Calculated properties

Crystal & Symmetry & Functional & Result & experimental value \\
\hline
ScB$_2$N$_3$ & Fmm2, No. 42 & LDA & DOS near E$_F$ (about ±0.2 eV) 0.256 states/eV per atom & - \\
rock-salt VN & - & RPBE & DOS near E$_F$ (about ±0.2 eV) 0.884 states/eV per atom; ⟨v$_F$⟩ 4.129 10⁵ m/s & - \\
rock-salt InSe & Fm-3m & LDA (VWN) & DOS near E$_F$ (about ±0.2 eV) 0.487 states/eV per atom; ⟨v$_F$⟩ 8.739 10⁵ m/s & - \\
tetrataenite (NiFe) & - & LDA & DOS near E$_F$ (about ±0.2 eV) 0.736 states/eV per atom; ⟨v$_F$⟩ 3.981 10⁵ m/s; near-E$_F$ spin polarization -20.00 %; largest local magnetic moment (spin contribution) 2.413 μB & Fe0.5Ni0.5 (alloy, Fm-3m): ordered moment 2.54 μB (single crystal, for Fe, 300 K, disordered, neutron scattering) \\